Calculated properties

| compound | symmetry | functional | remark | BP–AlP mixing energy (F-43m endmembers as reference) [meV/atom] |
|---|---|---|---|---|
| Al1 B1 P2 | P-4m2, No. 115 | PET-OMat-S (machine-learned potential) | doubtful: the cell and its end members may not have kept one structure | 258.0 |
| Al3 B1 P4 | P-43m, No. 215 | r²SCAN | - | 173.1 |
| Al1 B3 P4 | P-43m, No. 215 | r²SCAN | doubtful: it includes the strain energy of another functional's geometry | 271.3 |